AlH₃Br adsorbed on Al₃Sc(111) exposing both Al and Sc atoms was studied in rev-vdW-DF2 (remark: some starts fell apart, so it may be short-lived), where its shortest bond from adsorbate Al to surface Sc equals 2.94 Å, its shortest bond from adsorbate H to surface Sc equals 2.05 Å, its shortest bond from adsorbate H to surface Al equals 1.92 Å, its Al-Br bond length within the adsorbate equals 2.30 Å and its longest Al-H bond length within the adsorbate equals 1.81 Å.